monoclinic HfO$_{2}$(110) surface, 3.6 Å slab | TM | E$_{vac}$ − E$_{CBM}$: 2.7 eV; vs expt.: HfO2 (phase not stated): electron affinity 2.7 eV